## TcCoGe₄ [I4/mcm], (101) surface plane, NM calculation
r2SCAN results
remark: perhaps lowered by a distortion
surface formation energy: 0.85 J/m2

## GaMoF₆ [R3̄], (011̄2) surface plane
r2SCAN+U results
surface formation energy: 0.82 J/m2

## Sc4ZrO [C2/c], (111) surface
r2SCAN results
surface formation energy: 1.40 J/m2

## Zn₃Al₂Te₆ [C2], (111̄) surface plane
r2SCAN+rVV10 results
surface formation energy: 0.54 J/m2

## MgGe₂O₅ [Pbam], (201) surface plane
r2SCAN results
surface formation energy: 1.25 J/m2

## Pb₄SnTe₅ [R3̄m], (101̄4) surface plane
r2SCAN+rVV10 results
surface formation energy: 0.41 J/m2

## RbO₃ [P2₁/c], (111̄) surface plane
r2SCAN results
surface formation energy: 0.16 J/m2

## Bi5Fe2O12 [C2/m], (001) surface
r2SCAN results
remark: perhaps lowered by a distortion
surface formation energy: 0.29 J/m2

## SrAs2S4 [P1], (011) surface
r2SCAN+rVV10 results
surface formation energy: 0.33 J/m2

## MoSb₁₄O₂₄ [P1], (100) surface plane
r2SCAN results
surface formation energy: 0.14 J/m2

## B2 TiAl [Pm-3m], (211) surface
r2SCAN results
surface formation energy: 1.67 J/m2

## Lu₆Te₂S [P2₁/c], (103̄) surface plane
r2SCAN results
surface formation energy: 0.97 J/m2